First-principles data

crystal	symmetry	theory	screening parameter [Å⁻¹]
monoclinic Cd2Si2AsP3	C2, #5	a fit to the RPA's screening (on r2SCAN's bands)	1.24
orthorhombic Ga5As3S3	Pmm2, #25	a fit to the RPA's screening (on r2SCAN's bands)	1.21